Simulation summary

## wurtzite GaN in P63mc, B on Ga's site next to a vacancy of Ga, charge -2, spin 1/2, about C1 symmetry, nucleus: Ga with 4 N at 1.93 to 1.99 Å, 4.36 Å from the atom with the most spin
DD-PBE0 on HSE06 geometries results
quadrupole coupling eQVzz/h of ⁶⁹Ga: 7.72 MHz
net spin on the atom (in its Voronoi cell): 0.012 electrons